Relaxed structures from a DFT study of interstitial O at the C core of the basal 90° Shockley partial in SiC (P63mc)

They can include metastable forms and reference structures, such as a clean host or a free molecule. Learned potentials proposed many of the starting structures, and made any amorphous part.

The host after the guest has left (448 C and 448 Si atoms), relaxed in r2SCAN:
896
Lattice="19.5527 -20.1928 -1.5565 17.7566 20.1928 1.5522 0 0 12.3107" pbc="T T T"
C 17.583 -17.963 -0.017
Si 19.376 -17.341 -0.015
C 19.459 -15.448 -0.014
Si 15.942 -14.792 -0.013
Si 21.249 -14.824 -0.016
C 15.971 -12.901 -0.011
C 21.286 -12.92 -0.015
Si 14.207 -12.271 -0.01
Si 19.514 -12.286 -0.013
Si 24.858 -12.311 -0.019
C 14.203 -10.396 -0.009
C 19.521 -10.393 -0.012
C 24.868 -10.398 -0.014
Si 12.428 -9.785 -0.007
Si 17.742 -9.761 -0.01
Si 23.085 -9.755 -0.013
Si 28.434 -9.759 -0.014
C 12.407 -7.91 -0.009
C 17.718 -7.868 -0.009
C 23.075 -7.844 -0.01
C 28.441 -7.83 -0.008
Si 8.88 -7.355 -0.016
Si 14.164 -7.27 -0.009
Si 19.488 -7.238 -0.009
Si 24.857 -7.197 -0.009
Si 30.233 -7.203 -0.015
C 8.877 -5.502 -0.032
C 14.116 -5.388 -0.011
C 19.432 -5.348 -0.009
C 24.828 -5.285 -0.004
C 30.259 -5.286 -0.019
Si 5.386 -4.863 0.026
Si 10.618 -4.838 -0.014
Si 15.863 -4.738 -0.009
Si 21.198 -4.705 -0.01
Si 32.08 -4.687 -0.009
Si 26.617 -4.617 0.031
C 10.585 -2.962 -0.017
C 15.752 -2.845 -0.01
C 21.082 -2.81 -0.013
C 32.162 -2.782 -0.015
Si 8.835 -2.418 -0.048
Si 3.777 -2.257 0.016
Si 13.959 -2.234 -0.012
Si 19.262 -2.195 -0.009
Si 24.641 -2.116 0.011
Si 30.374 -2.106 -0.028
C 4.022 -0.361 -0.024
C 13.726 -0.349 -0.016
C 19.055 -0.31 -0.006
C 36.01 -0.303 -0.007
C 5.455 -2.996 0.074
C 26.563 -2.683 0.091
C 7.148 -0.413 0.441
Si 27.172 0.537 0.371
Si 9.356 0.206 1.412
Si 25.081 0.533 1.403
C 20.242 -17.981 1.524
C 22.128 -15.471 1.522
C 16.809 -15.429 1.525
Si 23.931 -14.858 1.515
Si 18.588 -14.806 1.523
C 13.328 -12.88 1.53
C 18.624 -12.91 1.525
C 23.958 -12.942 1.52
Si 16.858 -12.277 1.526
Si 22.183 -12.296 1.523
C 11.549 -10.409 1.533
C 16.859 -10.393 1.528
C 22.192 -10.394 1.526
C 27.541 -10.409 1.524
Si 9.773 -9.81 1.535
Si 15.083 -9.77 1.529
Si 20.409 -9.76 1.527
Si 25.761 -9.753 1.525
C 9.761 -7.945 1.529
C 15.058 -7.884 1.528
C 20.39 -7.86 1.529
C 25.762 -7.831 1.529
Si 11.521 -7.313 1.53
Si 16.82 -7.25 1.529
Si 22.166 -7.224 1.529
Si 27.548 -7.186 1.535
C 11.494 -5.444 1.526
C 16.764 -5.364 1.529
C 22.116 -5.329 1.53
C 27.556 -5.266 1.547
Si 8.017 -4.936 1.516
Si 13.229 -4.772 1.529
Si 18.52 -4.722 1.529
Si 23.89 -4.675 1.533
Si 29.383 -4.654 1.534
C 8.052 -3.116 1.482
C 13.145 -2.881 1.531
C 18.401 -2.829 1.528
C 23.774 -2.781 1.535
C 29.454 -2.757 1.534
Si 11.37 -2.291 1.527
Si 16.595 -2.211 1.531
Si 21.936 -2.174 1.53
Si 33.117 -2.171 1.529
C 11.129 -0.402 1.54
C 1.367 -0.319 1.536
C 16.37 -0.326 1.54
C 21.693 -0.293 1.528
C 33.362 -0.279 1.5
Si 3.191 0.297 1.528
Si 19.895 0.329 1.535
Si 35.164 0.338 1.522
Si 29.928 0.396 1.524
C 8.963 2.093 1.478
C 3.367 2.186 1.531
C 14.384 2.184 1.541
C 19.729 2.221 1.538
Si 5.197 2.775 1.506
Si 10.752 2.768 1.521
Si 16.157 2.824 1.54
Si 21.473 2.863 1.539
Si 31.861 2.896 1.543
C 5.258 4.688 1.529
C 10.693 4.667 1.53
C 16.072 4.715 1.541
C 21.4 4.747 1.547
C 31.924 4.782 1.543
Si 7.065 5.297 1.51
Si 12.476 5.323 1.536
Si 17.842 5.355 1.543
C 7.083 7.224 1.527
C 12.448 7.232 1.54
C 17.8 7.25 1.547
C 28.428 7.322 1.547
Si 10.658 7.859 1.539
Si 16.016 7.872 1.545
C 10.659 9.776 1.543
C 16.007 9.766 1.548
C 26.644 9.773 1.55
Si 14.23 10.406 1.547
C 14.25 12.311 1.55
C 6.243 -5.499 1.558
C 2.882 -2.876 1.556
Si 6.366 -2.45 1.609
Si 27.661 -2.092 1.608
Si 14.537 0.291 1.551
C 30.086 2.289 1.559
C 24.914 2.385 1.552
Si 26.666 2.99 1.603
C 26.668 4.845 1.577
Si 23.15 5.4 1.555
Si 28.429 5.458 1.551
C 23.12 7.277 1.554
Si 21.343 7.881 1.55
Si 26.653 7.912 1.555
C 21.326 9.756 1.551
Si 19.554 10.388 1.55
Si 24.867 10.374 1.553
C 24.864 12.24 1.555
C 19.562 12.276 1.553
Si 16.038 12.93 1.551
Si 21.336 12.879 1.555
C 16.092 14.824 1.554
C 21.369 14.754 1.56
Si 17.887 15.447 1.557
C 18 17.344 1.561
Si 16.254 17.995 1.555
C 28.157 -0.239 1.738
C 6.97 -0.62 1.908
C 8.371 -0.621 2.704
Si 8.833 -2.424 2.999
Si 24.682 -2.12 3.043
C 24.412 -0.238 3
C 30.821 -0.247 3.015
Si 22.556 0.359 3.046
C 6.086 2.124 3.05
Si 7.949 2.724 3.005
C 7.961 4.643 3.04
C 17.58 -17.962 3.061
Si 19.374 -17.341 3.061
C 19.457 -15.447 3.061
Si 15.952 -14.779 3.065
Si 21.248 -14.824 3.059
C 15.978 -12.893 3.066
C 21.285 -12.921 3.061
Si 14.21 -12.273 3.07
Si 19.513 -12.286 3.064
Si 24.858 -12.312 3.057
C 14.206 -10.399 3.07
C 19.52 -10.393 3.066
C 24.868 -10.398 3.063
Si 12.43 -9.79 3.07
Si 17.741 -9.763 3.067
Si 23.085 -9.755 3.064
Si 28.433 -9.759 3.066
C 12.411 -7.918 3.065
C 17.716 -7.87 3.068
C 23.076 -7.844 3.067
C 28.441 -7.829 3.075
Si 8.883 -7.361 3.075
Si 14.167 -7.276 3.066
Si 19.486 -7.239 3.067
Si 24.858 -7.198 3.068
Si 30.234 -7.204 3.077
C 8.882 -5.509 3.067
C 14.123 -5.398 3.064
C 19.429 -5.349 3.068
C 24.83 -5.288 3.069
C 30.261 -5.287 3.085
Si 5.399 -4.847 3.106
Si 10.621 -4.846 3.067
Si 15.866 -4.741 3.068
Si 21.195 -4.707 3.068
Si 32.086 -4.695 3.076
Si 26.62 -4.62 3.076
C 5.481 -2.97 3.145
C 10.593 -2.961 3.072
C 15.758 -2.847 3.07
C 21.075 -2.815 3.067
C 32.182 -2.8 3.08
C 26.571 -2.687 3.078
Si 3.784 -2.257 3.095
Si 13.965 -2.244 3.077
Si 19.257 -2.197 3.067
Si 30.412 -2.11 3.07
C 4.015 -0.359 3.079
C 13.684 -0.361 3.12
C 19.041 -0.314 3.063
C 36.011 -0.301 3.069
Si 5.813 0.237 3.143
Si 0.521 0.32 3.081
Si 17.239 0.313 3.069
Si 32.565 0.363 3.051
C 11.664 2.125 3.084
C 17.073 2.206 3.074
C 22.358 2.245 3.08
C 32.714 2.257 3.075
C 27.53 2.377 3.149
Si 2.501 2.824 3.078
Si 13.457 2.787 3.083
Si 18.829 2.843 3.075
Si 24.074 2.927 3.102
Si 34.489 2.873 3.073
Si 29.28 3 3.094
C 13.381 4.685 3.077
C 18.745 4.729 3.081
C 24.034 4.798 3.104
C 29.303 4.852 3.085
Si 9.764 5.283 3.067
Si 15.162 5.338 3.081
Si 20.504 5.371 3.085
Si 25.786 5.442 3.111
Si 31.073 5.438 3.082
C 9.762 7.211 3.076
C 15.125 7.241 3.083
C 20.464 7.258 3.088
C 25.772 7.308 3.098
Si 7.981 7.862 3.071
Si 13.336 7.864 3.082
Si 18.685 7.875 3.086
Si 23.995 7.897 3.093
Si 29.312 7.92 3.087
C 13.333 9.77 3.085
C 18.671 9.761 3.089
C 23.983 9.762 3.092
Si 11.554 10.422 3.083
Si 16.898 10.399 3.087
Si 22.207 10.377 3.092
C 11.568 12.346 3.087
C 16.915 12.297 3.09
C 22.208 12.253 3.095
Si 23.983 12.838 3.099
Si 18.695 12.913 3.092
Si 13.365 12.954 3.087
C 18.747 14.804 3.096
C 13.41 14.854 3.088
Si 20.532 15.418 3.1
Si 15.22 15.468 3.092
C 15.327 17.367 3.092
Si 18.91 17.978 3.099
Si 11.811 0.226 3.159
Si 27.877 0.565 3.444
Si 8.344 0.189 4.412
Si 29.971 0.542 4.472
C 8.8 2.069 4.537
C 20.238 -17.978 4.599
C 22.125 -15.464 4.597
C 16.807 -15.432 4.603
Si 18.587 -14.807 4.601
Si 23.926 -14.848 4.592
C 13.326 -12.887 4.609
C 18.624 -12.91 4.603
C 23.957 -12.936 4.594
Si 16.858 -12.278 4.606
Si 22.181 -12.293 4.599
C 11.552 -10.411 4.611
C 16.859 -10.393 4.607
C 22.191 -10.392 4.603
C 27.54 -10.409 4.602
Si 9.775 -9.816 4.614
Si 15.083 -9.77 4.608
Si 20.409 -9.758 4.605
Si 25.762 -9.752 4.602
C 9.767 -7.956 4.61
C 15.057 -7.885 4.608
C 20.39 -7.857 4.606
C 25.76 -7.828 4.607
Si 11.527 -7.327 4.605
Si 16.82 -7.252 4.607
Si 22.168 -7.221 4.606
Si 27.543 -7.177 4.613
C 6.252 -5.478 4.636
C 11.506 -5.465 4.6
C 16.765 -5.366 4.607
C 22.122 -5.324 4.606
C 27.533 -5.242 4.626
Si 8.017 -4.892 4.601
Si 13.244 -4.795 4.61
Si 18.521 -4.724 4.607
Si 23.901 -4.668 4.606
Si 29.337 -4.603 4.61
C 8.055 -3.036 4.569
C 2.891 -2.867 4.638
C 13.179 -2.913 4.615
C 18.406 -2.831 4.607
C 23.807 -2.766 4.597
C 29.336 -2.629 4.605
Si 11.41 -2.37 4.64
Si 16.606 -2.214 4.609
Si 21.947 -2.173 4.599
Si 33.127 -2.172 4.609
C 1.377 -0.319 4.63
C 16.405 -0.328 4.609
C 21.694 -0.293 4.574
C 33.364 -0.28 4.604
Si 3.204 0.293 4.649
Si 14.597 0.291 4.619
Si 19.894 0.328 4.592
Si 35.165 0.339 4.611
Si 25.12 0.386 4.599
C 3.38 2.183 4.624
C 14.404 2.184 4.611
C 19.725 2.22 4.611
C 24.961 2.283 4.633
C 30.144 2.392 4.621
Si 10.688 2.686 4.604
Si 5.213 2.773 4.621
Si 16.167 2.827 4.613
Si 21.467 2.863 4.615
Si 31.894 2.939 4.616
C 10.66 4.622 4.61
C 5.265 4.68 4.614
C 16.077 4.716 4.617
C 21.397 4.748 4.623
C 31.943 4.811 4.619
Si 7.07 5.293 4.598
Si 12.457 5.3 4.614
Si 17.845 5.357 4.62
Si 23.144 5.412 4.631
Si 28.429 5.447 4.634
C 7.084 7.221 4.609
C 12.439 7.219 4.618
C 17.802 7.251 4.624
C 23.116 7.285 4.631
C 28.429 7.315 4.628
Si 10.655 7.858 4.615
Si 16.017 7.872 4.622
Si 21.341 7.884 4.629
Si 26.654 7.91 4.634
C 10.659 9.776 4.62
C 16.008 9.767 4.624
C 21.325 9.759 4.631
C 26.645 9.769 4.628
Si 14.231 10.408 4.623
Si 19.555 10.392 4.628
Si 24.868 10.372 4.633
C 24.865 12.238 4.637
C 14.25 12.314 4.626
C 19.566 12.281 4.631
Si 16.039 12.932 4.628
Si 21.34 12.886 4.634
C 16.093 14.826 4.63
C 21.379 14.767 4.64
Si 17.889 15.45 4.634
C 18.003 17.349 4.638
Si 16.254 17.996 4.631
Si 6.377 -2.309 4.668
Si 27.379 -2.064 4.673
C 6.582 -0.405 4.747
Si 26.672 2.972 4.677
C 26.666 4.832 4.652
C 11.009 -0.54 4.833
C 26.895 -0.232 4.798
C 9.474 -0.571 5.611
Si 8.971 -2.401 6.032
C 17.581 -17.963 6.135
Si 19.372 -17.34 6.137
C 19.457 -15.446 6.139
Si 15.942 -14.793 6.142
Si 21.246 -14.82 6.136
C 15.972 -12.902 6.144
C 21.285 -12.917 6.138
Si 14.208 -12.272 6.146
Si 19.513 -12.285 6.141
Si 24.857 -12.307 6.133
C 14.206 -10.398 6.147
C 19.52 -10.392 6.143
C 24.868 -10.396 6.14
Si 17.741 -9.761 6.145
Si 23.085 -9.754 6.142
Si 28.434 -9.758 6.141
C 17.717 -7.868 6.146
C 23.075 -7.843 6.145
C 28.441 -7.829 6.147
Si 8.882 -7.363 6.146
Si 19.487 -7.238 6.145
Si 24.857 -7.197 6.146
Si 30.233 -7.203 6.14
C 8.888 -5.515 6.131
C 19.432 -5.348 6.146
C 30.259 -5.286 6.136
Si 15.871 -4.744 6.149
Si 21.198 -4.705 6.145
Si 32.079 -4.687 6.145
C 21.084 -2.81 6.141
C 32.162 -2.781 6.139
Si 19.265 -2.197 6.144
Si 30.374 -2.106 6.127
C 19.063 -0.312 6.142
C 24.234 -0.262 6.102
C 36.015 -0.302 6.142
C 30.643 -0.214 6.078
Si 17.254 0.314 6.148
Si 22.49 0.349 6.126
Si 32.498 0.373 6.121
C 11.701 2.125 6.133
Si 7.965 2.716 6.121
Si 13.476 2.801 6.143
C 7.968 4.64 6.139
Si 9.766 5.286 6.146
Si 12.43 -9.79 6.15
C 12.411 -7.917 6.15
Si 14.168 -7.279 6.15
C 14.126 -5.401 6.152
C 24.827 -5.285 6.151
Si 10.642 -4.894 6.155
Si 5.407 -4.814 6.173
Si 26.617 -4.617 6.186
C 10.654 -3.063 6.164
C 5.495 -2.917 6.2
C 15.773 -2.853 6.152
C 26.563 -2.683 6.246
Si 3.788 -2.241 6.189
Si 13.991 -2.248 6.155
Si 24.64 -2.116 6.166
C 13.798 -0.359 6.161
C 4.051 -0.348 6.231
Si 12.002 0.232 6.198
Si 0.506 0.323 6.156
C 6.107 2.139 6.193
C 17.077 2.206 6.152
C 22.349 2.244 6.15
C 32.701 2.259 6.153
C 27.518 2.353 6.228
Si 2.495 2.832 6.159
Si 18.832 2.842 6.153
Si 24.069 2.931 6.155
Si 29.271 2.947 6.176
Si 34.484 2.87 6.153
C 13.39 4.694 6.152
C 18.747 4.729 6.158
C 24.031 4.8 6.162
C 29.297 4.82 6.171
Si 15.167 5.343 6.154
Si 20.505 5.37 6.162
Si 25.786 5.439 6.185
Si 31.067 5.427 6.16
C 9.763 7.214 6.152
C 15.128 7.244 6.159
C 20.465 7.258 6.166
C 25.772 7.306 6.174
Si 7.981 7.863 6.151
Si 13.338 7.864 6.156
Si 18.686 7.877 6.164
Si 23.995 7.896 6.171
Si 29.313 7.92 6.164
C 13.335 9.769 6.159
C 18.672 9.763 6.166
C 23.982 9.761 6.171
Si 11.556 10.418 6.16
Si 16.899 10.4 6.164
Si 22.21 10.382 6.169
C 11.574 12.335 6.164
C 16.917 12.299 6.167
C 22.213 12.261 6.172
Si 18.697 12.917 6.17
Si 23.988 12.851 6.177
Si 13.368 12.951 6.166
C 18.75 14.808 6.174
C 13.415 14.85 6.17
Si 20.536 15.427 6.18
Si 15.222 15.468 6.17
C 15.333 17.366 6.17
Si 18.914 17.979 6.18
Si 5.92 0.25 6.336
Si 27.171 0.537 6.526
Si 9.442 0.186 7.433
Si 8.021 -4.883 7.649
C 8.064 -3.031 7.578
Si 25.08 0.533 7.558
C 8.988 2.076 7.6
C 20.228 -17.977 7.678
Si 22.036 -17.353 7.677
C 22.121 -15.457 7.676
C 16.809 -15.43 7.68
Si 18.588 -14.806 7.678
Si 23.919 -14.83 7.666
C 13.328 -12.88 7.686
C 18.625 -12.909 7.68
C 23.953 -12.925 7.671
Si 16.858 -12.278 7.682
Si 22.178 -12.288 7.677
C 11.55 -10.409 7.691
C 16.859 -10.393 7.684
C 22.19 -10.389 7.681
C 27.541 -10.405 7.679
Si 9.772 -9.811 7.693
Si 15.083 -9.771 7.687
Si 20.407 -9.758 7.683
Si 25.761 -9.752 7.68
C 9.763 -7.946 7.69
C 15.059 -7.886 7.689
C 20.389 -7.858 7.684
C 25.761 -7.83 7.684
Si 11.527 -7.325 7.696
Si 16.821 -7.252 7.687
Si 22.166 -7.224 7.684
Si 27.548 -7.186 7.69
C 6.252 -5.47 7.701
C 11.506 -5.466 7.701
C 16.768 -5.366 7.689
C 22.116 -5.329 7.685
C 27.555 -5.266 7.702
Si 13.238 -4.782 7.691
Si 18.524 -4.723 7.686
Si 23.89 -4.675 7.688
Si 29.383 -4.654 7.689
C 2.876 -2.879 7.709
C 13.169 -2.891 7.696
C 18.412 -2.831 7.686
C 23.774 -2.781 7.69
C 29.454 -2.757 7.689
Si 11.401 -2.307 7.689
Si 16.612 -2.213 7.691
Si 21.937 -2.175 7.686
Si 33.115 -2.171 7.682
C 11.211 -0.414 7.726
C 1.338 -0.317 7.699
C 16.417 -0.326 7.693
C 21.694 -0.293 7.683
C 33.359 -0.279 7.651
Si 3.147 0.304 7.717
Si 14.613 0.296 7.703
Si 19.896 0.328 7.69
Si 35.159 0.338 7.671
Si 29.928 0.396 7.679
C 3.362 2.198 7.701
C 14.404 2.19 7.687
C 19.729 2.22 7.693
C 30.086 2.289 7.714
C 24.914 2.384 7.708
Si 5.198 2.808 7.702
Si 10.774 2.766 7.667
Si 16.169 2.83 7.69
Si 21.473 2.863 7.694
Si 31.861 2.896 7.698
C 5.254 4.707 7.689
C 10.698 4.668 7.683
C 16.079 4.72 7.694
C 21.4 4.747 7.702
C 26.668 4.845 7.732
C 31.924 4.782 7.698
Si 7.068 5.298 7.679
Si 12.48 5.326 7.691
Si 17.846 5.358 7.697
Si 23.15 5.4 7.71
Si 28.429 5.458 7.706
C 7.084 7.226 7.689
C 12.449 7.235 7.696
C 17.803 7.252 7.701
C 23.12 7.277 7.71
C 28.429 7.322 7.703
Si 10.659 7.86 7.692
Si 16.018 7.875 7.698
Si 21.343 7.883 7.706
Si 26.653 7.911 7.712
C 10.66 9.777 7.698
C 16.008 9.768 7.701
C 21.328 9.759 7.707
C 26.644 9.77 7.708
Si 14.231 10.407 7.7
Si 19.558 10.394 7.705
Si 24.867 10.374 7.709
C 24.865 12.239 7.712
C 14.25 12.312 7.704
C 19.57 12.285 7.708
Si 16.038 12.931 7.706
Si 21.345 12.894 7.711
C 16.092 14.825 7.709
C 21.387 14.778 7.716
Si 17.888 15.449 7.712
C 18.001 17.346 7.714
Si 16.254 17.996 7.707
Si 6.375 -2.352 7.768
Si 27.661 -2.092 7.763
Si 26.666 2.99 7.759
C 28.157 -0.239 7.893
C 6.786 -0.523 8.11
C 8.382 -0.545 8.793
Si 8.803 -2.376 9.123
C 17.577 -17.963 9.218
Si 19.369 -17.339 9.218
C 19.456 -15.446 9.218
Si 15.953 -14.779 9.221
Si 21.245 -14.818 9.216
C 15.978 -12.894 9.222
C 21.284 -12.916 9.217
Si 14.21 -12.273 9.226
Si 19.512 -12.285 9.22
Si 24.859 -12.31 9.213
C 14.206 -10.399 9.227
C 19.519 -10.392 9.222
C 24.868 -10.397 9.219
Si 12.431 -9.789 9.23
Si 17.741 -9.763 9.224
Si 23.085 -9.754 9.22
Si 28.434 -9.757 9.221
C 12.414 -7.918 9.232
C 17.717 -7.87 9.225
C 23.075 -7.843 9.223
C 28.441 -7.828 9.23
Si 8.877 -7.342 9.223
Si 14.168 -7.273 9.228
Si 19.486 -7.238 9.224
Si 24.858 -7.198 9.223
Si 30.234 -7.203 9.232
C 8.868 -5.479 9.21
C 14.124 -5.392 9.23
C 19.431 -5.349 9.226
C 24.83 -5.288 9.224
C 30.261 -5.286 9.241
Si 5.391 -4.847 9.248
Si 10.61 -4.83 9.219
Si 15.869 -4.739 9.228
Si 21.197 -4.707 9.224
Si 32.086 -4.695 9.232
Si 26.62 -4.62 9.231
C 10.561 -2.948 9.209
C 15.767 -2.847 9.23
C 21.078 -2.815 9.224
C 32.182 -2.8 9.235
C 26.571 -2.687 9.234
Si 3.768 -2.255 9.247
Si 13.98 -2.233 9.233
Si 19.262 -2.198 9.227
Si 24.682 -2.12 9.199
Si 30.412 -2.11 9.226
C 3.953 -0.359 9.248
C 13.773 -0.346 9.246
C 19.049 -0.314 9.224
C 35.989 -0.301 9.222
C 24.411 -0.238 9.156
C 30.821 -0.247 9.169
Si 0.485 0.323 9.233
Si 11.955 0.262 9.25
Si 17.253 0.315 9.232
Si 22.555 0.359 9.202
Si 32.565 0.362 9.205
C 6.095 2.173 9.221
C 11.712 2.158 9.218
C 17.076 2.209 9.231
C 22.357 2.245 9.236
C 32.713 2.257 9.23
Si 7.984 2.678 9.166
Si 13.486 2.811 9.227
Si 18.831 2.845 9.231
Si 34.488 2.872 9.228
Si 29.28 2.999 9.249
C 7.978 4.622 9.201
C 13.398 4.704 9.23
C 18.746 4.731 9.236
C 29.303 4.852 9.24
Si 9.772 5.29 9.22
Si 15.173 5.348 9.234
Si 20.505 5.372 9.24
Si 31.073 5.438 9.238
C 9.764 7.216 9.229
C 15.13 7.249 9.237
C 20.465 7.259 9.243
Si 7.983 7.866 9.228
Si 13.341 7.871 9.235
Si 18.686 7.878 9.24
Si 23.995 7.898 9.249
Si 29.313 7.92 9.243
C 13.334 9.775 9.239
C 18.672 9.763 9.242
C 23.982 9.763 9.248
Si 11.554 10.424 9.237
Si 16.899 10.4 9.241
Si 22.21 10.383 9.246
C 11.567 12.347 9.242
C 16.916 12.297 9.244
C 22.213 12.262 9.249
Si 18.696 12.915 9.247
Si 23.987 12.857 9.249
Si 13.365 12.954 9.241
C 13.409 14.854 9.243
Si 15.219 15.468 9.246
C 15.325 17.367 9.244
C 5.462 -2.979 9.268
C 27.53 2.377 9.305
Si 24.074 2.927 9.257
C 24.034 4.798 9.259
Si 25.786 5.442 9.267
C 25.771 7.307 9.254
C 18.747 14.804 9.25
Si 20.53 15.42 9.255
Si 18.904 17.978 9.254
Si 5.745 0.286 9.433
Si 27.878 0.564 9.599
Si 9.121 0.181 10.577
Si 29.972 0.541 10.628
Si 8 -4.871 10.748
C 8.019 -2.996 10.712
Si 11.345 -2.279 10.746
C 11.025 -0.398 10.731
C 21.694 -0.293 10.733
C 8.939 2.08 10.701
Si 5.198 2.848 10.75
Si 10.753 2.756 10.745
Si 7.076 5.292 10.748
C 20.234 -17.978 10.755
C 22.124 -15.462 10.753
C 16.807 -15.432 10.76
Si 18.587 -14.807 10.759
Si 23.924 -14.841 10.751
C 13.324 -12.887 10.764
C 18.624 -12.91 10.759
C 23.955 -12.932 10.754
Si 16.858 -12.277 10.762
Si 22.18 -12.292 10.756
C 11.549 -10.408 10.767
C 16.859 -10.393 10.763
C 22.191 -10.391 10.759
C 27.54 -10.408 10.756
Si 9.773 -9.809 10.766
Si 15.083 -9.768 10.765
Si 20.409 -9.758 10.76
Si 25.761 -9.752 10.758
C 9.763 -7.944 10.759
C 15.059 -7.883 10.766
C 20.391 -7.857 10.762
C 25.76 -7.828 10.763
Si 11.521 -7.31 10.762
Si 16.821 -7.25 10.764
Si 22.169 -7.221 10.762
Si 27.543 -7.177 10.769
C 6.242 -5.48 10.785
C 11.491 -5.438 10.757
C 16.766 -5.365 10.766
C 22.123 -5.324 10.763
C 27.533 -5.242 10.781
Si 13.225 -4.767 10.761
Si 18.522 -4.722 10.764
Si 23.902 -4.668 10.762
Si 29.338 -4.603 10.766
C 2.879 -2.883 10.787
C 13.131 -2.874 10.758
C 18.406 -2.83 10.765
C 23.808 -2.766 10.753
C 29.336 -2.629 10.761
Si 6.295 -2.374 10.845
Si 16.607 -2.21 10.768
Si 21.948 -2.172 10.757
Si 33.126 -2.173 10.766
Si 27.38 -2.064 10.829
C 1.325 -0.32 10.775
C 16.409 -0.324 10.773
C 33.36 -0.28 10.762
Si 3.121 0.298 10.773
Si 14.604 0.3 10.777
Si 19.893 0.328 10.754
Si 35.158 0.338 10.77
Si 25.12 0.386 10.755
C 3.362 2.198 10.766
C 14.408 2.194 10.77
C 19.723 2.22 10.769
C 24.961 2.283 10.788
C 30.144 2.392 10.777
Si 16.171 2.832 10.771
Si 21.466 2.863 10.772
Si 31.895 2.938 10.772
Si 26.672 2.971 10.832
C 5.252 4.73 10.756
C 10.689 4.662 10.76
C 16.081 4.721 10.773
C 21.397 4.748 10.778
C 26.666 4.832 10.808
C 31.944 4.811 10.774
Si 12.476 5.323 10.768
Si 17.848 5.359 10.776
Si 23.144 5.413 10.786
Si 28.429 5.447 10.789
C 7.088 7.223 10.762
C 12.447 7.234 10.773
C 17.804 7.253 10.779
C 23.116 7.286 10.787
C 28.428 7.315 10.784
Si 10.659 7.861 10.77
Si 16.019 7.875 10.777
Si 21.341 7.885 10.783
Si 26.653 7.911 10.79
C 10.66 9.778 10.775
C 16.008 9.769 10.78
C 21.325 9.761 10.784
C 26.644 9.771 10.784
Si 14.231 10.409 10.778
Si 19.555 10.391 10.783
Si 24.868 10.377 10.786
C 24.864 12.246 10.787
C 14.249 12.315 10.781
C 19.564 12.278 10.786
Si 16.037 12.931 10.783
Si 21.338 12.884 10.788
C 16.09 14.825 10.785
C 21.373 14.76 10.792
Si 17.885 15.448 10.788
C 17.996 17.346 10.791
Si 16.247 17.995 10.785
C 26.895 -0.232 10.954
Si 5.777 0.31 11.838
C 8.525 -0.544 12.218
C 30.643 -0.215 12.235
C 24.234 -0.262 12.258
Si 0.498 0.322 12.317
Si 11.903 0.263 12.286
Si 17.241 0.315 12.314
Si 22.491 0.35 12.283
Si 32.498 0.373 12.28
C 6.078 2.179 12.266
C 11.696 2.157 12.292
C 17.073 2.208 12.313
C 22.349 2.245 12.306
C 32.701 2.258 12.31
Si 7.973 2.688 12.255
Si 2.49 2.834 12.308
Si 13.476 2.807 12.304
Si 18.83 2.842 12.312
Si 24.069 2.931 12.311
Si 29.271 2.947 12.332
Si 34.484 2.87 12.311
C 7.975 4.627 12.283
C 13.393 4.7 12.308
C 18.745 4.729 12.315
C 24.031 4.8 12.318
C 29.296 4.82 12.326
Si 9.77 5.29 12.298
Si 15.169 5.345 12.311
Si 20.505 5.37 12.318
Si 25.785 5.44 12.34
Si 31.066 5.427 12.316
C 9.764 7.216 12.308
C 15.129 7.246 12.315
C 20.465 7.258 12.321
C 25.771 7.306 12.33
Si 7.982 7.865 12.304
Si 13.341 7.869 12.313
Si 18.685 7.875 12.319
Si 23.995 7.897 12.326
Si 29.312 7.921 12.32
C 13.336 9.772 12.316
C 18.67 9.761 12.321
C 23.983 9.762 12.324
Si 11.556 10.419 12.316
Si 16.897 10.399 12.32
Si 22.209 10.38 12.324
C 11.573 12.335 12.32
C 16.913 12.296 12.322
C 22.211 12.257 12.327
Si 23.985 12.85 12.329
Si 18.693 12.912 12.325
Si 13.368 12.951 12.322
C 13.415 14.85 12.325
C 18.744 14.802 12.328
Si 20.528 15.414 12.332
Si 15.222 15.467 12.325
C 15.332 17.365 12.327
Si 18.903 17.974 12.332
C 27.518 2.353 12.383
